Computed values

| formula | space group | case | method | remark | result |
|---|---|---|---|---|---|
| otherwise H-covered Si(001)-2×1 with unrebonded SB steps | - | reaction SiH2(g) → SiH2* (addition to dangling bonds; the Si atom bridges the two sites) at two neighbouring atoms of a step's edge (bare Si and bare Si), 4.73 nm² cell | r2SCAN+rVV10 | not checked against measurements; a structure isn't fully relaxed | reaction energy from separated reactants to product -3.97 eV |
| the reaction Nb(CH3NCH2)(N(CH3)2)* → Nb(N(CH3)2)* + CH3NCH2* on Si-terminated NbSi2(10-12) | - | - | harmonic transition-state theory on r2SCAN+rVV10//rev-vdW-DF2 | the same calculation in rev-vdW-DF2 missed its lab check on barriers; the saddle has no imaginary mode on a rigid slab | 200 °C forward rate constant, log10(k/s⁻¹) -0.3; 300 °C forward rate constant, log10(k/s⁻¹) 2.2; 400 °C forward rate constant, log10(k/s⁻¹) 3.9; log10(k_rev/s⁻¹) at 300 °C, per site at unit coverages 3.1 |
| gaseous WF6(NHMe2)⁻ | - | doublet, in loosely held pieces, anion of: (dimethylamine)hexafluorotungsten | ωB97X-D3(BJ) | - | net Hirshfeld charge on the W atom 0.70 e; minimum Hirshfeld charge on a single F atom -0.29 e; most positive Hirshfeld charge on a single F atom -0.22 e; Hirshfeld spin on W 0.78; lowest Hirshfeld spin population on a single F atom 0.00; most positive spin population of an individual fluorine atom from Hirshfeld analysis 0.06 |
| B–O hydrolysis assisted by H₂SO₄(aq) in borosilicate glass modeled as the B(OH)₂–OSi(OH)₃ cluster | - | reactants plus 3 explicit H2O, preformed etchant complex conc. 1 M, associative mechanism | PBE0-D3(BJ)/SMD//B3LYP-D4 | this method missed its lab check; in ωB97M-V/SMD it lies below a neighboring minimum, so is no barrier from that side | G_rel of the 2nd TS (2 H transfers, T = 25 °C, zero at isolated reactants) 39.8 kJ/mol |
| bixbyite indium oxide | Ia-3 | complex of the hydrogen interstitial and an oxygen interstitial, charge 0, spin 1/2, about C1 symmetry, nucleus: O with 4 In at 2.16 to 2.22 Å, 2.52 Å from the atom with the most spin | HSE06 | this charge is never the stable one | ¹⁷O Fermi contact term -23.2 MHz; electron–nuclear dipolar coupling constant T for ¹⁷O (A∥ = A_iso + 2T) -16.4 MHz; ¹⁷O quadrupole coupling constant -1.10 MHz; η_EFG 0.67; N↑ − N↓ in the atom's Voronoi cell 0.092 electrons; l = 0 projected spin population in the atom's PAW sphere 0.004 electrons |
| gaseous Rh(SiH2Cl)Cl2 | - | - | ωB97M-V//ωB97X-D3(BJ) | - | lowest-energy spin multiplicity 3 |
| silicon carbide | F-43m | Si-site N at the (111) ESF, in the q = +1 charge state | r2SCAN | - | net atomic charge of N from Bader analysis, site nearest the fault plane -0.61 e; dNN(N), site closest to fault plane 1.68 Å; net atomic charge of N from Bader analysis, far from the fault -0.61 e; N nearest-neighbour distance far from the fault plane 1.68 Å |
| dissociative electron attachment to gas-phase (CH₂SiH₃)₂ yielding H⁻ and SiH₃CH₂CH₂SiH₂ | - | parent molecule: 1,4-disilabutane | CCSD(T)//ωB97X-D3(BJ) | not checked against measurements | Eth (thermochemical, 0 K) 3.20 eV |
| reaction SiH2I2* → SiHI2* + H* on Si-terminated ZrSi2(021) (axes c < a < b) | - | - | harmonic transition-state theory on RPBE//rev-vdW-DF2 | no saddle, as the path falls straight to the products; further bonds break past the saddle | log10(k_rev/s⁻¹) at 300 °C, per site at unit coverages 1.4; reactive sticking coefficient at 300 °C (log10) -8.3 |
| elementary step SiF₃N(CH₃)₂* + * → SiF₂N(CH₃)₂* + F* on Mo₃Si(110) with Si termination | - | - | optB88-vdW//rev-vdW-DF2 | not checked against measurements | ΔE of reaction with adsorbates at infinite separation -0.72 eV |
| Si₀.₇₅Ge₀.₂₅(001) channel strained to Si with HfO₂/SiO₂ as gate dielectric | - | O atom (bonded to 1 Si at 1.61 Å and 1 Sb at 1.96 Å with an angle of 151°; bonded to the added Sb; 0.1 Å into the amorphous SiO2 from the Si0.75Ge0.25/SiO2 interface at the channel's lower face) at a Si dangling bond (backed by two Ge and one O) with Sb in place of the Si (charge 0; at the Si0.75Ge0.25/SiO2 interface at the channel's lower face) in a stack | PBEsol ΔSCF on HSE06 geometries | atoms' shifts narrowly missed their lab check; one small model of the interface; the alloy is an ordered stand-in | O 1s binding energy shift with respect to the average peak position within the amorphous SiO₂ on top of the channel without the defect -1.93 eV; initial-state part of the O 1s shift (relative to the mean line inside the amorphous SiO2 on the channel's upper face without the defect) -0.52 eV; final-state (screening) part of the O 1s shift (relative to the mean line inside the amorphous SiO2 on the channel's upper face without the defect) -1.41 eV |
| Cu2O | Pn-3m | interstitial Co | HSE06 | - | nearest-neighbour Co–O distance, charge state +1 1.86 Å; nearest-neighbour Co–O distance, charge state 0 1.86 Å |
| β-silicon nitride | - | complex of aluminum at the silicon position and the oxygen interstitial, charge -1, atom: N with 1 O at 1.51 Å, 2 Si at 1.74 Å and 1 Al at 1.95 Å, 1.5 Å from the defect | HSE06 ΔSCF on r2SCAN geometries | such values missed their lab check | ΔEB(N 1s) relative to the same site in the perfect lattice 1.13 eV; N 1s core-level shift with respect to the site-averaged pristine bulk value 1.23 eV |
| aqueous half-reaction [Ce(C2O4)(H2O)6]²⁺ + e⁻ ⇌ [Ce(C2O4)(H2O)6]⁺ | - | ligand, in any protonation state: oxalate | ωB97M-V/C-PCM//B3LYP-D4 with no outer waters and a literature proton hydration energy | the same calculation in ωB97M-V/SMD missed its lab check | E⁰ vs. standard hydrogen electrode 2.48 V |
| pair of neutral As and Se atoms in vacuum | - | energy: CM frame, scattering: classical, potential: repulsive part, state: lowest found | scalar-relativistic Hartree-Fock | not checked against measurements | transport cross section at 100 eV 4.13 Å²; transport cross section at 300 eV 2.51 Å²; transport cross section at 1000 eV 1.39 Å²; transport cross section at 3000 eV 0.725 Å² |
| bare Cu(111) | - | reaction Hf(OiPr)4 → Hf(OiPr)3* + OiPr* (Hf(OiPr)4 = tetraisopropoxohafnium), 1.48 nm² cell, gas at 10 Pa | transition-state theory on r2SCAN+rVV10 | this method missed its lab check on sticking probabilities | log10 of the frequency factor for reaction of the adsorbed molecule in s⁻¹ at 250 °C 11.8; log10 of the surface reaction rate constant relative to the adsorbed state, k in s⁻¹, T = 250 °C 6.6 |
| RhTaSi | Pnma | after r2SCAN structural relaxation, unit cell with b < a < c | HSE06 | - | average Fermi velocity 3.80 ×10⁵ m/s |
| (-101) twin boundary in the monoclinic phase of HfO₂ | - | - | r2SCAN | not checked against measurements | interfacial energy of the grain boundary 0.742 J m⁻²; grain boundary expansion (excess volume per unit area) 0.06 Å |
| amorphous Al₂O₃ with 7.2 OH/nm² | - | MoO2Cl2 adsorbed on a full inhibitor layer of pyrrole (bound by pyrrole + OH* → C4H4N* + H2O; 2.7 per nm²), slab cell with a surface area of 1.11 nm² | r2SCAN+rVV10 | one patch of a glass that a learned potential made; the slab has a lower form | d_min(O_molecule–H_surface) 1.92 Å; d_min(O_molecule–Al_surface) 1.95 Å; Mo height of the precursor above the pristine layer's top heavy atom -0.3 Å; adsorbate net charge from Bader analysis -0.20 e |
| SiFI₃* → SiFI₂* + I* on Ni/Si-terminated NiSi(111) | - | - | optB88-vdW//rev-vdW-DF2 | the same calculation in rev-vdW-DF2 missed its lab check | energy barrier for the surface reaction from the adsorbed initial state 0.14 eV; transition-state energy referenced to the vapour-phase reactant -0.69 eV |
| atomic N adsorbed on Ni-terminated δ-Ni₂Si(100) (axes b < a < c) | - | lateral cell area: 1.05 nm² | r2SCAN+rVV10//rev-vdW-DF2 | not checked against measurements; the surface itself rearranges; may be far too high, as forms that rebuild the surface were set aside | ΔEf per adsorbate at 7.6 nm^-2 vs. N₂(g), mean 0.28 eV; ΔEf per adsorbate at 9.6 nm^-2 vs. N₂(g), mean 0.35 eV |
| wurtzite BeO with 41.7% Zn on the cation sublattice | - | fully relaxed Be₂₈Zn₂₀O₄₈ supercell, one special quasi-random structure | HSE06 | not checked against measurements | thickness coupling coefficient kt² 2.5 % |
| dried amorphous SiO2, with strained, exposed Si and 1.4 free OH per nm² | - | surface O atom (bonded to Si, and to Zr of the adsorbate; 0.8 Å below the adsorbate-free surface's top heavy atom) beside reacted ZrCl4 (split into Cl3Zr (on O) and Cl (on Si)), coverage 0.69 per nm² | r2SCAN+rVV10 | one small patch, and a learned potential made the glass; the surface is metastable, as it has a lower form; other products may be lower | bonded O–Si distance 1.63 Å; bond length between surface O and adsorbate Zr 1.92 Å |
| surface reaction SiH₃Cl* → SiH₃* + Cl* on the Si-terminated IrSi(011) surface (axes b < a < c) | - | - | RPBE//rev-vdW-DF2 | not checked against measurements | ΔE of reaction with adsorbates at infinite separation -1.52 eV |